Computed values

Compound & Space group & System & Theory & Static ε$_{r}$ & measured \\
\hline
anticotunnite Li$_{2}$O & - & (001) in-plane biaxial strain of -2.4% & DFT (PBEsol) & 11.7 & unstrained Li2O (Fm-3m): static permittivity = 8.8 (polycrystal, 298 K) \\
YNbO$_{4}$ & Cmc2$_{1}$ & - & DFT (r2SCAN) & 36.9 & - \\
ordered Mg$_{0.25}$Zn$_{0.75}$F$_{2}$ & Immm & - & DFT (r2SCAN) & 6.9 & - \\
AgBC4N4 & P-43m & +2.25% uniaxial strain along [111] & DFT (PBEsol) & 3.0 & - \\